GaSb [P3m1, trigonal], neutral Ga-on-Sb antisite defect (Ga_Sb), 36-site supercell
functional: SCAN
computed gap between filled and empty levels: 0.000 eV